the gas-phase dissociative electron attachment e⁻ + InCl3(NCMe) → InCl2(NCMe) + Cl⁻, NCMe: acetonitrile by ωB97M-V//ωB97X-D3(BJ) (remark: not checked against measurements) → thermodynamic threshold (T = 0 K) 0.42 eV